Compound	Symmetry	Method	Remark	Mean electron effective mass [m_e]
BaYAgS3	Cmcm, no. 63	r²SCAN	-	0.70
Li4Sr3Sn2N6	C2/m, no. 12	AM05	-	0.24
K2SrOsO6	Fm-3m	r²SCAN	-	0.87
BaTiAsPS8	P3, no. 143	optB88-vdW	-	1.58
SrCu2GeS2Se2	C2, no. 5	PBEsol	-	0.38
K2YCoO4	Pm, no. 6	r²SCAN	doubtful	8.78
RbTlO	R3m, no. 160	MS0	-	0.29
AlSi2HS	P3m1	rev-vdW-DF2	doubtful	0.54